{"compound": "tantalum niobium boride Ta2NbB4", "space_group": "Immm", "method": "r2SCAN meta-GGA", "nearest neighbours (B–B) [Å]": 1.81, "nearest neighbours (Ta–B) [Å]": 2.36, "nearest neighbours (Nb–B) [Å]": 2.45}